DFT-PBEsol gives Co2Cu2Al (Imm2) (-1.5% uniaxial strain along [100]) a unit-cell edge length a of 2.598 Å, a unit-cell parameter b of 3.355 Å, a c lattice constant of 12.94 Å, a density ρ of 8.006 g cm⁻³, an average nearest-neighbor distance of 2.458 Å and a shortest Co–neighbor distance in the first coordination shell of 2.422 Å.

DFT-PBEsol predicts that Pr₂O₃ (No. 164) (-0.5% uniaxial strain along [0001]) has a unit-cell edge length a of 3.785 Å, a c lattice constant of 5.829 Å, a density ρ of 7.573 g cm⁻³, an average nearest-neighbor distance of 2.343 Å, a shortest O–neighbor distance in the first coordination shell of 2.278 Å and a maximum first-shell bond length around oxygen of 2.601 Å. In experiments on unstrained Pr2O3 (D5_2 type, P-3m1), a = 3.86, c = 6.01 Å. In experiments on unstrained Pr2O3 (trigonal, P-3m1), the density is 6.88 g/cm³.

DFT-PBEsol predicts that Li₂TaSbO₆ (No. 146) has a unit-cell edge length a of 5.141 Å, a c lattice constant of 13.69 Å, a density ρ of 6.560 g cm⁻³, an average nearest-neighbor distance of 1.968 Å, a shortest Li–neighbor distance in the first coordination shell of 1.982 Å and a maximum first-shell bond length around lithium of 2.008 Å.

DFT-PBEsol predicts that Fe₄Co (No. 166) (-1.2% biaxial strain in the (0001) plane) (remark: doubtful) has a unit-cell edge length a of 2.376 Å, a c lattice constant of 29.64 Å, a density ρ of 9.706 g cm⁻³, an average nearest-neighbor distance of 2.376 Å, a shortest Fe–neighbor distance in the first coordination shell of 2.376 Å and a maximum first-shell bond length around iron of 2.420 Å.